First-principles data

According to r2SCAN+U, Na2Mn2PdO6 (C2/m) has a volume of 11.8 Å³/atom.

At the DFT (r2SCAN) level, KIn(SeO₄)₂ (R3̄) shows a volume of 15.0 Å³/atom.

According to r2SCAN+U, Ba2Sr2La2Cu6O13 (Fmm2) has a volume of 14.3 Å³/atom.

At the r2SCAN+rVV10 level, In3UPu2Te6 (C2/m) shows a volume of 34.7 Å³/atom.